At the r2SCAN+D3(BJ) level, SbB2NAs2 (space group #44) shows a volume of 15.1 Å³/atom.